skutterudite IrP3 by r²SCAN => total magnetic moment per atom 0.00 μB/atom
AgMg2Ca (Cmcm, orthorhombic) by r2SCAN, for the best-conducting or the mean polarisation => energy ħω_pl of the lowest plasma resonance (highest-conductivity or mean polarisation) 9.10 eV
MgAgKTe2 (P3m1, trigonal), temperature: 300 by Boltzmann equation in PET-MAD, on a structure that the potential relaxed and DFT didn't => average phonon thermal conductivity at room temperature from Boltzmann transport with an ML potential 0.99 W m⁻¹ K⁻¹, highest principal lattice thermal conductivity at room temperature from the Peierls–Boltzmann equation with a machine-learned force field 1.24 W m⁻¹ K⁻¹, lattice thermal conductivity along the least conductive direction at room temperature (BTE, machine-learned potential) 0.48 W m⁻¹ K⁻¹, anisotropy factor κ_lat(max)/κ_lat(min) at room temperature from the BTE with MLIP force constants 2.55, orientation-averaged phonon thermal conductivity at room temperature excluding phonon-isotope scattering (BTE with MLIP force constants) 1.00 W m⁻¹ K⁻¹, average fractional linewidth Γ/ω at room temperature from the phonon BTE with an ML potential 5.9 %
Rb2TaNbO6 (C2/m) by r²SCAN => formation energy -2.79 eV per atom
α-NaN3 by r²SCAN => formation energy -0.13 eV per atom [experiment: NaN3 (R-3m): formation enthalpy = 21.7 kJ/mol (298.15 K)]
ZrPdCl6 (C2/c, monoclinic) by HSE => computed Eg (direct) 3.19 eV
Zn2Rh (Cmcm, orthorhombic) by GGA-PBEsol => cell volume per atom 13.3 Å3/atom
Li4ThGe2 (R-3m) by r²SCAN => crystallographic density Dx 5.11 g/cm^3, energy above the lowest-energy combination of other phases -36 meV per atom, cohesive energy (E_coh) 3.40 eV per atom, density of states at the Fermi level 0.12 per eV per atom
In3AsSe3 (P3m1, trigonal) by HSE => computed Eg (direct) 0.08 eV
AlPdCa (Cmcm, orthorhombic) by r²SCAN => cell volume per atom 20.6 Å3/atom
NiHfSi (Pnma, orthorhombic) by r²SCAN => crystallographic density Dx 10.18 g/cm^3, energy above the lowest-energy combination of other phases -44 meV per atom, cohesive energy (E_coh) 6.14 eV per atom, density of states at the Fermi level 0.12 per eV per atom
Pt2CaB (P6222, hexagonal) by r²SCAN => cell volume per atom 16.2 Å3/atom
CrOBr (Pmmn) by r2SCAN+U+rVV10 => formation energy -1.71 eV per atom
β-PbO (Pbcm, orthorhombic) by derived from perturbation theory for the dielectric response (r2SCAN) => in-plane birefringence 0.113
SnPbI4 (Pmc21, orthorhombic) by r²SCAN => average in-plane electron effective mass (r2SCAN) 0.28 m₀
Li2Ca2MgTl5 (P4/mbm) by r²SCAN => crystallographic density Dx 7.74 g/cm^3, energy above the lowest-energy combination of other phases 53 meV per atom, cohesive energy (E_coh) 2.23 eV per atom, density of states at the Fermi level 0.39 per eV per atom